formula	symmetry	case	method	isotropic ¹³C hyperfine coupling constant [MHz]	dipolar ¹³C hyperfine coupling constant T (A∥ = a_iso + 2T) [MHz]	spin density integrated over the atom's Voronoi cell [electrons]
4H-SiC	P63mc	interstitial H next to interstitial N, 4H polytype, charge +1, spin 1/2, about Cs symmetry, nucleus: C with 1 H at 1.09 Å, 1 N at 1.35 Å and 2 Si at 1.87 Å, 1.35 Å from the atom with the most spin	PBEsol on HSE06 geometries	-4.59	18.4	0.146